Computed values

| Compound | Space group | Case | Theory | Remark | Result |
|---|---|---|---|---|---|
| pristine (11̄02) face of the α polymorph of Al₂O₃ | - | ordered monolayer of the thiol C8H18S (R-SH → RS* + H*, R = octyl, H* on a surface anion), molecules packed at 4.11 per nm², 1 to a cell | rev-vdW-DF2 | - | count of tail torsion angles in the gauche state 0 per cell; average number of molecule–surface bonds 1 per molecule; adsorbate sulfur to surface aluminum bond length 2.31 Å |
| aluminium arsenide (AlAs) | F4̄3m, no. 216 | under (111)[1̄1̄2] shear, all other stress components relaxed | r²SCAN | - | Al-As bond length (most elongated bond of this type) under a shear strain of 17.5% 2.493 Å; Al-As bond length (most elongated bond of this type) under a shear strain of 21% 2.512 Å; Al-As bond length (most elongated bond of this type) under a shear strain of 24.5% 2.536 Å; Al-As bond length (most elongated bond of this type) under a shear strain of 28% 2.568 Å |
| gas-phase protolysis Rh(EtCp)(cod) + HCOOH → Rh(HCOO)(cod) + EtCpH | - | EtCpH: 1-ethylcyclopentadiene, cod: 1,5-cyclooctadiene | PBE0-D3(BJ)//ωB97X-D3(BJ) | the same calculation in ωB97M-V missed its lab check on transition metals' reaction enthalpies | reaction enthalpy ΔH_r (298 K) 76.3 kJ mol⁻¹ |
| amorphous mixed oxide of indium, gallium and zinc in the atomic proportions 1:2:1 | - | O atom (bonded to 1 Ga and 3 Zn; 3.68 Å from the defect) at interstitial H (charge +1; as a hydroxyl; nearest metals Ga at 2.3 Å, In at 2.6 Å, Ga at 2.8 Å, Ga at 2.8 Å and Ga at 2.9 Å) | r²SCAN | such values missed their lab check; a learned potential made the glass | ¹⁷O NMR quadrupolar coupling parameter C_Q 1.51 MHz; η_Q 0.09 |
| SiO₂(101) (α-cristobalite, 4.9 single silanols/nm²) | - | band of the umbrella of CH3 bonded to N (one mode per cell) at the reacting site before the step O-Hf(NEtMe)(OH)2* + H2O → O-Hf(OH)3* + HNEtMe (earlier: Hf(NEtMe)4 binds at O-H and loses NEtMe as HNEtMe, then H2O replaces the grafted group's NEtMe with OH, releasing HNEtMe (twice)), slab model with a cell area of 1.6 nm² | GGA-PBEsol | such values missed their lab check in r2SCAN+rVV10 | band position (harmonic approximation) 1381 1/cm |
| amorphous In-Ga-Zn oxide (In:Ga:Zn = 2:3:1) | - | O atom (bonded to 2 Ga and 1 Zn at 1.84 to 2.14 Å), defect-free, quenched sample 4 | r²SCAN | such values missed their lab check; a learned potential made the glass | ¹⁷O NMR quadrupolar coupling parameter C_Q 3.77 MHz; η_Q 0.66 |
| near-interface dangling-bond defect on a C atom bonded to three Si atoms, in SiO₂ on the polar (0001)/(000-1) surfaces of 4H-SiC | - | 0.8 Å into the 4H-SiC from interface 2, the C face, (000-1), of 4H-SiC against SiO2, total charge 0, reaction: C• + NH3 → C-NH2 + H | LC-ωPBE + transition-state theory with a kT/h prefactor | one path at one site in one model; not checked against measurements | order of magnitude, log10(k/s⁻¹), of the forward rate with zero-point vibrational energy correction at 125 °C -9.8; order of magnitude, log10(k/s⁻¹), of the forward rate with zero-point vibrational energy correction at 400 °C -0.3; decadic logarithm of the ZPVE-corrected rate constant of the reverse reaction in s⁻¹ at 125 °C -1.7; decadic logarithm of the ZPVE-corrected rate constant of the reverse reaction in s⁻¹ at 400 °C 4.5 |
| a-GaZnO (Ga:Zn = 2:1) | - | O atom (bonded to 2 Ga and 1 Zn; 3.17 Å from the defect) at an O vacancy (charge +2; the missing O was bonded to 3 Ga; nearest metals Ga at 2.0 Å, Ga at 2.5 Å, Ga at 3.1 Å, Ga at 3.5 Å and Ga at 3.5 Å) | r²SCAN | such values missed their lab check; a learned potential made the glass | ¹⁷O NMR quadrupolar coupling parameter C_Q 5.29 MHz; η_Q 0.25 |
| tetragonal BaTiO3 | P4mm | Ir on Ba's site, with the pure elements as reservoirs | HSE | the perfect host is probably unstable at 0 K; an unsure finite-size correction; a hybrid suits this metal reservoir poorly; not checked against measurements | formation energy at the VBM for charge state +5 2.30 eV |
| Mo((CH3)3CN)2(N(CH3)2)2 adsorbed on Mo(110) precovered with 9.1 CO per nm² | - | periodic surface cell of 1.75 square nanometres | r2SCAN+rVV10//rev-vdW-DF2 | the same calculation in rev-vdW-DF2 missed its lab check on clean surfaces | binding energy to the surface (negative if bound) -1.45 eV |
| N₂H₄* decomposition to NH₂NH* + H* over Rh(211) in the presence of coadsorbed ethylcyclopentadienyl (EtCp) at 1.7 nm⁻² | - | periodic surface cell of 1.78 square nanometres | harmonic transition-state theory on RPBE//rev-vdW-DF2 | any barrier to entering the layer is left out | log10 of the reactive sticking probability at 300 °C, assuming no blocking by the layer -4.6 |
| DMA/GaP(110), bare surface | - | adsorbed as the whole molecule, 0.80 per square nanometre | r2SCAN+rVV10 | - | slab deformation energy 0.27 eV; adsorbate deformation energy 0.04 eV; interaction energy of the deformed adsorbate and surface -1.93 eV; ΔE_c,nl on adsorption (nonlocal dispersion term) -0.27 eV |
| (100)-oriented freestanding β-Ga₂O₃ (C2/m) film 6 cation layers thick | - | indexed on a 12.2 × 3.0 × 5.8 Å cell, 2×1 cell, bare, doped with 1 Mg for Ga and 1 interstitial H per 35 Å² cell, dopants in the outermost cation layer | LDA on r2SCAN+rVV10 geometries | not checked against measurements | solution energy (taking up rock-salt MgO and H2O and giving off β-Ga2O3) -0.589 eV per Mg; doping-induced change in the vacuum level difference (dopant-side surface minus opposite surface) -1.15 eV |
| β-Si₃N₄(0001) covered with NH₂ (6.0 nm⁻²) and NH (6.0 nm⁻²) | - | band of the Si-C stretch of CH2 bonded to C and Si (2 modes per cell) at the reacting site after the step N-H* + Si(nPr)Cl3 → N-Si(nPr)Cl2* + HCl, slab model with a cell area of 1.5 nm² | r2SCAN+rVV10 | such values missed their lab check in r2SCAN+rVV10; the product may have lower forms | intensity-weighted mean harmonic frequency 739 1/cm |
| cubic yttrium sesquioxide | Ia3̄, no. 206 | complex of an O self-interstitial and an O self-interstitial, charge -1, spin 1/2, about C1 symmetry, nucleus: O with 4 Y at 2.22 to 2.29 Å, 2.78 Å from the atom with the most spin | HSE | this charge is never the stable one | PAW-sphere p spin population of the atom 0.024 electrons |
| gas-phase protolysis Co(tmeda)Cl2 + (CH3)2NNH2 → Co(CH3N(CH3)NH)(tmeda)Cl + HCl | - | tmeda: tetramethylethylenediamine | ωB97X-D3(BJ) | - | H–Cl internuclear separation for the new bond in the second-listed product 1.28 Å; MBO(H–Cl) for the new bond in the second product 0.99 |
| Ni monomer on W(211) | - | - | transition-state theory on PBEsol | the same calculation in r2SCAN+rVV10 missed its lab check on barriers; the search for paths was incomplete | hopping rate per path in the second easiest direction at 25 °C 4.3e-10 s⁻¹; hopping rate per path in the second easiest direction at 100 °C 1e-05 s⁻¹; hopping rate per path in the second easiest direction at 250 °C 0.99 s⁻¹; hopping rate per path in the second easiest direction at 400 °C 570 s⁻¹ |
| amorphous GeSe | - | one H2 molecule, at one cell's bottleneck, centred 2.4 Å from the nearest atom of the undisturbed glass, closest contact H to Se 2.49 Å | r2SCAN+rVV10 | a learned potential made the glass; the top is approximate, as no saddle converged | jump length across the barrier 3.5 Å; max net atomic shift over the hop (glass atoms only) 0.4 Å; energy barrier for that single jump from its higher-energy side at coarser settings 0.03 eV; hopping barrier for that one jump from its deeper minimum, using coarser settings 0.30 eV |
| C₂H₂* → CHC* + H* on the Si/Ti-terminated C54-TiSi₂(131) surface (lattice parameters a < b < c) | - | - | harmonic transition-state theory on r2SCAN+rVV10//rev-vdW-DF2 | the same calculation in rev-vdW-DF2 missed its lab check on barriers | log10 of the rate constant of the forward reaction in s⁻¹ at 200 °C -0.3; log10 of the rate constant of the forward reaction in s⁻¹ at 300 °C 2.1; log10 of the rate constant of the forward reaction in s⁻¹ at 400 °C 3.9; log10 of the site-normalized backward rate constant in s⁻¹ at unit coverages, 300 °C 6.1; log10 of the reactive sticking probability at 300 °C 0.0 |
| Al₇InN₈ | Cm, no. 8 | substitutional Nb impurity at the Al site, ordered alloy, Wyckoff position 4b, coordinated by 4 N at an average distance of 1.90 Å | r²SCAN | the spin is unsure | unpaired electron count at charge +2 0.0; unpaired electron count at charge +1 1; unpaired electron count at charge 0 2; local magnetic moment on the Nb atom in charge state +1, within its PAW sphere 0.71 μB; local magnetic moment on the Nb atom in charge state 0, within its PAW sphere 1.33 μB |
| SiO2 on Si0.75Ge0.25(001) strained to Si | - | Si dangling bond (backed by two Si and one Ge, a model of the Pb1 centre) with As in place of the Si near the interface, 1.0 Å into the Si0.75Ge0.25 from interface 1 | HSE | one site in one model; not checked against measurements | passivation reaction energy (negative if exothermic) exchanging atoms with grey As and Si (Fermi level at mid-gap of Si0.75Ge0.25) -1.41 eV |
| bare zinc-blende ZnS(110) | - | surface Zn atom (bonded to 2 S, and to O of the adsorbate; 0.4 Å below the adsorbate-free surface's top heavy atom; one of 2 alike) beside reacted O3 (split into 3 × O (on S and Zn)), coverage 0.82 × 10¹⁴ cm⁻² | PBEsol ΔSCF on r2SCAN+rVV10 geometries | its lab check passed, but had no case like this; other products may be lower | Zn 2p3/2 core-level shift with respect to the substrate line 0.05 eV |
| NiCp(NO) adsorbed on Ni-terminated δ-Ni2Si(100) (axes b < a < c) precovered with 15.3 Si per nm² | - | periodic surface cell of 1.05 square nanometres | rev-vdW-DF2 | this method missed its lab check on clean surfaces | binding energy to the surface (negative if bound) -2.56 eV |
| hydroxylated bixbyite In₂O₃(111) with 3.4 bridging OH/nm² | - | reaction O-Sn(OMe)3* + H2O → O-Sn(OH)(OMe)2* + MeOH (co-reactant's ligand exchange; following O-H* + Sn(OMe)4 → O-Sn(OMe)3* + MeOH; the grafted Sn is bonded to two O of the surface), 1.78 nm² simulation cell | rev-vdW-DF2//r2SCAN+rVV10 | not checked against measurements | pre-reaction adsorption energy, negative when bound -1.15 eV; reaction energy from separated reactants to separated products 0.10 eV; energy of the separated products relative to the separated reactants, at the best site found 0.02 eV; ΔE_rxn from the separated reactants to the adsorbed products, prior to desorption -0.37 eV; desorption energy of the volatile product 0.47 eV |
| HF₂⁻ attack on the Si-C bond of SiH-CH₂ at one corner of cage Si₄(CH₂)₆, the remaining corners capped with H, in water (cluster model of SiC) | - | 3 additional explicit water molecules, 1 M etchant, direct pathway without adduct formation | r2SCAN-D4/SMD//B3LYP-D4 | this method missed its lab check | free energy of activation ΔG_act (25 °C, max. rise from reactants or any prior minimum) 156.0 kJ mol⁻¹; common logarithm of the transition-state theory (TST) rate per bond per second in 1 molar etchant at 25 °C -14.5 |
| initially bare Cu2O(111), after replacing 0.8 O per nm² by 2 Cl each | - | removal of one surface atom as CuCl(g), 1.24 nm² cell | HSE06//r2SCAN+rVV10 | not checked against measurements; a rebuilt layer, which a real surface needn't reach; an upper bound | energy of removal at the most favourable site found, using surface ligands where any are needed 2.80 eV |
| bare ZrN(100) following fluorine adsorption, 4.8 × 10¹⁴ cm⁻² F added | - | in-plane supercell area: 0.84 nm2 | r2SCAN+rVV10 | - | N_broken (back bonds, per cell) 0 |
| gaseous TeOF4 | - | name: tetrafluorooxotellurium | binary-encounter-Bethe (BEB) theory on G0W0 levels//ωB97X-D3(BJ) | not checked against measurements | E(σ_max) for electron-impact ionization 110 eV |
| clean Cu(111) | - | C atom (in C2H6Al; bonded to 3 H and Al; one of 2 alike) of the adsorbed product of the step AlHMe2 → AlMe2* + H*, coverage 1.14 × 10¹⁴ cm⁻² | r2SCAN+rVV10 | the product may have lower forms | r(C-H) 1.09 Å; r(C-Al) 1.97 Å; height above the topmost non-hydrogen atom of the adsorbate-free surface 3.3 Å |
| H at an interstitial site in amorphous In-Si oxide (In:Si = 14:1 at. ratio) | - | sample of 18 electron-trapping sites, Fermi energy at the conduction band edge | HISS | a learned potential made the glass; not checked against measurements | fraction of sites where charge state +1 has the lowest formation energy 100 % |
| interstitially incorporated Rh in amorphous Zr₂Al₂O₇ | - | charge q = +1, average of all cells | r²SCAN | not checked against measurements; a learned potential made the glass; an electronic state is unsure; a lower path may be missing | barrier to diffuse 10 Å from its lowest-energy site 2.74 eV |
| wurtzite AlN | P63mc | Ge on Al's site next to Hf on Al's site, charge -1, spin 1/2, about Cs symmetry, nucleus: Hf with 4 N at 2.00 to 2.23 Å and 1 Ge at 2.59 Å, part of the defect and with the most spin | DD-PBE0 on HSE06 geometries | hardly checked against measurements for such a metal; the orbital term is left out, and may be large; the isotropic part lacks core polarization | Hf-177 isotropic HFCC -20.7 MHz; dipolar ¹⁷⁷Hf hyperfine coupling constant T (A∥ = a_iso + 2T) -8.64 MHz |